Simulation summary

Compound; Symmetry; Theory; Mean atomic volume [A^3/atom]
Zn3MgSe2Te2; No. 35; PBEsol; 26
yttrium aluminum oxide (Y4Al2O); No. 139; r²SCAN; 24
scandium sesquiselenide; No. 11; HSE06; 25
Sc-Ir-Ga compound ScIrGa; No. 62; PBEsol; 17